Computed values

- Cu (Fm-3m, cubic), pure shear stress on the (111) plane in the [-1-12] direction: r2SCAN meta-GGA (remark: not checked against measurements; in r2SCAN an instability sets in before the peak) engineering shear strain γm corresponding to the stress maximum 28 %
- MgO (Fm-3m), in shear on (111) along [1-10], other stresses relaxed: r2SCAN meta-GGA (remark: not checked against measurements; in r2SCAN an instability sets in before the peak) engineering shear strain γm corresponding to the stress maximum 26.2 %
- NiAl (Pm-3m, cubic), pure shear stress on the (123) plane in the [11-1] direction: RPBE (remark: not checked against measurements) engineering shear strain γm corresponding to the stress maximum 28 %
- Au (Fm-3m, cubic), pure shear stress on the (110) plane in the [001] direction: GGA-PBEsol (remark: not checked against measurements; in r2SCAN an instability sets in before the peak) engineering shear strain γm corresponding to the stress maximum 17.5 %
- GaN (P63mc, hexagonal), B4 structure, fully relaxed (pure) shear in the (0001)[2-1-10] system: GGA-PBEsol (remark: not checked against measurements) engineering shear strain γm corresponding to the stress maximum 31.5 %
- Al3Sc (Pm-3m, cubic), L12 structure, in shear on (111) along [11-2], other stresses relaxed: r2SCAN meta-GGA (remark: not checked against measurements) engineering shear strain γm corresponding to the stress maximum 21 %
- La2O3 (P-3m1, trigonal), A-type structure, in shear on (10-11) along [-12-10], other stresses relaxed: GGA-PBEsol (remark: not checked against measurements; the indices depend on the axes' setting, which may be turned 180° about c from the usual one) engineering shear strain γm corresponding to the stress maximum 28 %
- SiC (P63mc, hexagonal), 4H polytype, pure shear stress on the (11-20) plane in the [0001] direction: RPBE (remark: not checked against measurements; in r2SCAN an instability sets in before the peak) engineering shear strain γm corresponding to the stress maximum 40.2 %
- RuAl (Pm-3m, cubic), pure shear stress on the (110) plane in the [1-10] direction: r2SCAN meta-GGA (remark: not checked against measurements) engineering shear strain γm corresponding to the stress maximum 23.5 %
- Si (Fd-3m, cubic), pure shear stress on the (110) plane in the [1-10] direction: RPBE (remark: not checked against measurements) engineering shear strain γm corresponding to the stress maximum 31.5 %
- Fe (Im-3m, cubic), pure shear stress on the (001) plane in the [100] direction: GGA-PBEsol (remark: not checked against measurements; functionals differ widely for this metal) engineering shear strain γm corresponding to the stress maximum 18.4 %
- LiNbO3 (R3c), LiNbO3-type structure, in shear on (01-12) along [0-111], other stresses relaxed: r2SCAN meta-GGA (remark: not checked against measurements) engineering shear strain γm corresponding to the stress maximum 16.6 %
- BAs (F-43m, cubic), pure shear stress on the (111) plane in the [11-2] direction: r2SCAN meta-GGA (remark: not checked against measurements; another distortion may set in much earlier) engineering shear strain γm corresponding to the stress maximum 42 %
- Ge (Fd-3m, cubic), pure shear stress on the (001) plane in the [100] direction: RPBE (remark: not checked against measurements) engineering shear strain γm corresponding to the stress maximum 22.2 %
- SiO2 (P3121, trigonal), α-quartz type, relaxed shear deformation along [-12-1-3] on (01-11): GGA-PBEsol (remark: not checked against measurements; another distortion may set in much earlier; the indices depend on the axes' setting, which may be turned 180° about c from the usual one) engineering shear strain γm corresponding to the stress maximum 43.6 %
- Si3N4 (P63/m, hexagonal), β-Si3N4 prototype, sheared along [-12-10] on (10-10), all other stresses zero: RPBE (remark: not checked against measurements; the crystal gives way abruptly) engineering shear strain γm corresponding to the stress maximum 25.8 %
- InP (F-43m, cubic), pure shear stress on the (001) plane in the [110] direction: RPBE (remark: not checked against measurements) engineering shear strain γm corresponding to the stress maximum 29.9 %
- NbN (Fm-3m, cubic), pure shear stress on the (111) plane in the [11-2] direction: RPBE (remark: not checked against measurements; in r2SCAN the structure is unstable, or nearly so, even before it's strained; earlier instabilities weren't tested) engineering shear strain γm corresponding to the stress maximum 10.5 %
- TaN (P-6m2, hexagonal), WC-type crystal, [1-100] shear loading on (0001), cell otherwise free to relax: GGA-PBEsol (remark: not checked against measurements) engineering shear strain γm corresponding to the stress maximum 15.4 %
- Al2O3 (R-3c, rhombohedral), corundum phase, relaxed shear deformation on the (0001) plane in the [-1100] direction: GGA-PBEsol (remark: not checked against measurements; in r2SCAN an instability sets in before the peak) engineering shear strain γm corresponding to the stress maximum 22.5 %
- ZnO (P63mc), wurtzite structure, in shear on (0001) along [1-100], other stresses relaxed: RPBE (remark: not checked against measurements) engineering shear strain γm corresponding to the stress maximum 33.5 %
- WSi2 (I4/mmm, tetragonal), C11b-type structure, fully relaxed shear deformation in the (013)[100] system: r2SCAN meta-GGA (remark: not checked against measurements) engineering shear strain γm corresponding to the stress maximum 19 %
- W (Im-3m, cubic), pure shear stress on the (123) plane in the [11-1] direction: r2SCAN meta-GGA (remark: not checked against measurements) engineering shear strain γm corresponding to the stress maximum 22.5 %
- Mo (Im-3m, cubic), pure shear stress on the (123) plane in the [-1-11] direction: GGA-PBEsol (remark: not checked against measurements) engineering shear strain γm corresponding to the stress maximum 17.5 %
- WC (P-6m2, hexagonal), WC-type crystal, [1-100] shear loading on (0001), cell otherwise free to relax: RPBE (remark: not checked against measurements) engineering shear strain γm corresponding to the stress maximum 15.4 %
- Ru (P63/mmc, hexagonal), pure shear stress on the (0001) plane in the [1-100] direction: GGA-PBEsol (remark: not checked against measurements) engineering shear strain γm corresponding to the stress maximum 12.2 %
- AlAs (F-43m), in shear on (111) along [11-2], other stresses relaxed: RPBE (remark: not checked against measurements; another distortion may set in much earlier) engineering shear strain γm corresponding to the stress maximum 35 %
- BN (F-43m, cubic), pure shear stress on the (111) plane in the [11-2] direction: RPBE (remark: not checked against measurements; the crystal gives way abruptly) engineering shear strain γm corresponding to the stress maximum 34.1 %
- Pt (Fm-3m), in shear on (111) along [-1-12], other stresses relaxed: RPBE (remark: not checked against measurements; sensitive to the electronic smearing; in r2SCAN an instability sets in before the peak) engineering shear strain γm corresponding to the stress maximum 16.2 %
- Ti (P63/mmc), in shear on (10-10) along [-12-10], other stresses relaxed: RPBE (remark: not checked against measurements; in r2SCAN the structure is unstable, or nearly so, even before it's strained; sensitive to the electronic smearing; earlier instabilities weren't tested) engineering shear strain γm corresponding to the stress maximum 10.5 %
- TiSi2 (Fddd, orthorhombic), C54 cell with b < a < c, fully relaxed shear deformation in the (001)[010] slip system: r2SCAN meta-GGA (remark: not checked against measurements; in r2SCAN an instability sets in before the peak) engineering shear strain γm corresponding to the stress maximum 24.5 %
- Ta (Im-3m), in shear on (112) along [-1-11], other stresses relaxed: r2SCAN meta-GGA (remark: not checked against measurements; in r2SCAN an instability sets in before the peak) engineering shear strain γm corresponding to the stress maximum 19.1 %